PBEsol+D3 run on alpha-Bi2SeO5 in Aem2, neutral Bi vacancy (site 2 of 3), 32-atom simulation cell, with respect to the elemental phases (remark: doubtful: it includes the strain energy of another functional's geometry) finished: defect formation energy = 6.05 eV
MS2 run on HfTa2C3 in P-3m1, neutral Ta antisite on the Hf site, 48-atom simulation cell, with respect to the elemental phases (remark: doubtful: it includes the strain energy of another functional's geometry) finished: defect formation energy = 0.96 eV
r²SCAN run on LiMg14Sn in Amm2, neutral Mg vacancy (site 6 of 7), 32-atom cell, from the pure elements finished: defect formation energy = 0.74 eV
PBEsol run on A15 Nb3Ge, neutral Nb vacancy, 32-atom host supercell, Nb-rich regime finished: defect formation energy = 1.98 eV
PBE run on LiPtF6 in R-3, neutral Pt-on-Li antisite, 32-atom cell, from the pure elements finished: defect formation energy = 4.17 eV
r²SCAN run on Cs2MnTe2 in C2/c, neutral Te vacancy, 30-atom cell, from the pure elements finished: defect formation energy = 3.82 eV
RPBE run on LuIn2GaO6 in R3, neutral Lu interstitial, 40-atom cell, from the pure elements (remark: doubtful: it includes the strain energy of another functional's geometry) finished: defect formation energy = 2.02 eV
PBE+D3(BJ) run on VMoS2Se2 in P-6m2, neutral Mo vacancy, 24-atom simulation cell, with respect to the elemental phases finished: defect formation energy = 6.84 eV
PBE run on NiAs-type PtSb in P63/mmc, neutral Pt vacancy, 32-atom cell, Sb-rich finished: defect formation energy = -0.18 eV
r²SCAN run on kyanite (Al2SiO5) in P-1, neutral Al vacancy (site 4 of 4), 32-atom cell, from the pure elements finished: defect formation energy = 13.04 eV
PBEsol run on ordered Si0.5Ge0.5 in P3m1, neutral Si vacancy (site 2 of 4), 32-atom host supercell, Si-rich regime (remark: doubtful: it includes the strain energy of another functional's geometry) finished: defect formation energy = 2.51 eV
r²SCAN run on TiTaAl6 in P4/mmm, neutral Al vacancy (next to 8 Al and 4 Ta), 32-atom simulation cell, with respect to the elemental phases finished: defect formation energy = 2.44 eV
PBE+D3(BJ) run on SnC in P6_3mc, neutral Sn antisite on the C site (site 1 of 3), 48-atom host supercell, Sn-rich regime (remark: doubtful: it includes the strain energy of another functional's geometry) finished: defect formation energy = 4.93 eV
r²SCAN run on wurtzite InAs in P63mc, neutral As-on-In antisite, 36-atom cell, As-rich finished: defect formation energy = 1.22 eV
PBE run on Al2PAs in R3m, neutral As vacancy, under +1.2% of biaxial strain in the (0001) plane ({111} on the underlying cubic axes), 52-atom cell, from the pure elements (remark: doubtful: it includes the strain energy of another functional's geometry) finished: defect formation energy = 3.88 eV
AM05 run on Bi3V3N8 in Pm, neutral interstitial vanadium, 28-atom simulation cell, with respect to the elemental phases (remark: doubtful: it includes the strain energy of another functional's geometry) finished: defect formation energy = -1.96 eV
r2SCAN+rVV10 run on YCI in C2/m, neutral interstitial C, 24-atom simulation cell, with respect to the elemental phases (remark: doubtful: it includes the strain energy of another functional's geometry) finished: defect formation energy = 1.87 eV
revTPSS run on ordered Si0.5Ge0.25Sn0.25 in Cm, neutral Ge vacancy (next to 2 Ge and 2 Si), 36-atom simulation cell, with respect to the elemental phases (remark: doubtful: it includes the strain energy of another functional's geometry) finished: defect formation energy = 2.67 eV
MACE-MPA-0 (machine-learned potential) run on Si2SnGeO8 in Cmm2, neutral Si vacancy (site 1 of 2), 24-atom cell, from the pure elements finished: defect formation energy = 12.61 eV
MACE-MPA-0+D3(BJ) (machine-learned potential) run on Ba2ZrSnO6 in Fm-3m, neutral Sn antisite on the Zr site, 40-atom simulation cell, with respect to the elemental phases finished: defect formation energy = 5.45 eV
PBE run on ordered In0.25Ga0.25Sc0.5N in P3m1, neutral Ga antisite on the In site, 32-atom simulation cell, with respect to the elemental phases finished: defect formation energy = -1.01 eV
PBEsol run on Hf3Nb5N8 in Pmm2, neutral Nb vacancy (site 3 of 4), 32-atom cell, from the pure elements finished: defect formation energy = 2.13 eV
MACE-MPA-0+D3(BJ) (machine-learned potential) run on YN in P63/mmc, neutral Y vacancy, 48-atom cell, N-rich finished: defect formation energy = 3.84 eV
PET-OMat-S (machine-learned potential) run on zinc-blende BeSe, neutral Se vacancy, 54-atom host supercell, Se-rich regime finished: defect formation energy = 4.83 eV